DFT results

According to DFT-r2SCAN, the Ta-decorated Σ9 (114)[1-10] symmetric tilt grain boundary in fcc Rh (substitutional solute on the Rh site, 3.26 atoms nm⁻²) has a minimum Ta-Ta distance of 2.69 Å, a shortest Ta–Rh interatomic distance of 2.76 Å, a net atomic charge of the Ta solute from Bader analysis of 1.29 e and a solute-induced expansion normal to the boundary (relative to the clean boundary) of 0.05 Å.